{"compound": "Ce2ZrO6", "space_group": "Immm, orthorhombic", "system": "ε_biax = +1.5% in the (100) plane", "method": "DFT (PBE)", "remark": "doubtful", "electron effective mass m* [m_0]": 5.39}